CaFe2O4-type magnesium aluminate (0 0 1) (O-terminated, with O and Mg beneath) was studied in r2SCAN, where its surface energy equals 1.22 J/m². In experiments on MgAl2O4 (spinel, Fd-3m), the mean surface energy is 1.8 J/m² (surface enthalpy, derived indirectly, oxide melt solution calorimetry).
Within r2SCAN, Hf<sub>2</sub>Ru<sub>3</sub>Sb<sub>2</sub> (01-15) (No. 160) (Hf-terminated, with Ru and Sb beneath, from the bulk band edges) is found to have an EA of 2.75 eV.
Within r2SCAN, MgTiZn<sub>2</sub> (0 0 1) (No. 123) (MgTi-terminated, with 2 Zn beneath) is found to have a workfunction of 3.53 eV.
Within r2SCAN, a defect pair of zinc at the gallium position and zinc at the gallium position (Zn<sub>Ga</sub>–Zn<sub>Ga</sub>) in cubic gallium antimonide is found to have a lowest energy found relative to the nearest-neighbour configuration for defects 6.13 Å apart in charge state -2 of -0.08 eV.
Se on Cd's site in CdZn4Se5 (I-4m2) was studied in r2SCAN with HSE06 band edges, where its unpaired electron number in the q = +2 state equals 0.00, its unpaired electron number in the q = +1 state equals 1, its unpaired electron number in the q = 0 state equals 0.00, its unpaired electron number in the q = -1 state equals 1 and its unpaired electron number in the q = -2 state equals 0.00.
RbPSe<sub>6</sub> (0 1 0) (No. 29) (Se-terminated, with Se and 2 Se beneath, from the bulk band edges) was studied in r2SCAN+rVV10, where its valence band maximum below the vacuum level equals 5.80 eV.
Interstitial Si in γ-Y2Si2O7 (P21/c) was studied in r2SCAN with HSE06 band edges (remark: further charges may be stable), where its unpaired electron number in the q = +4 state equals 0.00, its unpaired electron number in the q = +2 state equals 0.00, its unpaired electron number in the q = +1 state equals 1, its unpaired electron number in the q = 0 state equals 0.00 and its unpaired electron number in the q = -2 state equals 0.00.
Within HSE06, germanium interstitial migration in anatase titanium dioxide (charge state +4) (remark: this method missed its lab check) is found to have a migration energy barrier for 3D percolation of 1.41 eV.
NaCaBe<sub>2</sub>(BO<sub>3</sub>)<sub>2</sub>F (0 1 0) (No. 9) (terminated by Be<sub>2</sub>O (out of Be<sub>2</sub>B<sub>2</sub>O<sub>2</sub>), with F, O, O, B<sub>2</sub>O (out of Be<sub>2</sub>B<sub>2</sub>O<sub>2</sub>) and O beneath) was studied in r2SCAN, where its surface energy equals 1.10 J/m².
Within r2SCAN with HSE06 band edges, Nd replacing Sn in Al4SnO7 (Pmn2_1) (in the growth that favours it most) (remark: further charges may be stable) is found to have a formation energy in the +1 charge state with the Fermi level at the valence band maximum of -1.40 eV and a formation energy in the 0 charge state with the Fermi level at the valence band maximum of 2.12 eV.
Within r2SCAN, BaAg<sub>2</sub>TiS<sub>4</sub> (0 0 1) (No. 23) (Ag-terminated, with 2 S beneath) is found to have a surface energy of 0.32 J/m².
γ-tristrontium tungstate was studied in r2SCAN, where its volume equals 14.3 Å³ per atom.
Within r2SCAN, a neutral silicon-site vacancy (V<sub>Si</sub>) in alpha-silicon nitride (6c position, (x, y, z) = (0.08, 0.51, 0), silicon-rich environment) is found to have an unrelaxed formation energy E<sub>f</sub> of 12.86 eV and a total magnetic moment change ΔM of 2 Bohr magnetons.
Within r2SCAN, a disordered solid solution of Ba<sub>2</sub>LaNb<sub>0.5</sub>Bi<sub>0.5</sub>O<sub>6</sub> (No. 12) is found to have a heat of mixing of 1.3 meV atom⁻¹, an interaction parameter Ω of 0.052 eV per shared site, a volumetric mass density of 6.60 g/cm^3 and a relative excess volume V^E/V<sub>Vegard</sub> of 0.0 %.
Ta<sub>5</sub>Al<sub>3</sub>C (0001) (No. 193) (Ta<sub>2</sub>C-terminated, with Ta<sub>3</sub>Al<sub>3</sub> beneath) was studied in r2SCAN, where its workfunction equals 3.25 eV.
K<sub>2</sub>AgSb<sub>3</sub>O<sub>9</sub> (No. 201) was studied in r2SCAN, where its volume equals 14.4 Å³ per atom.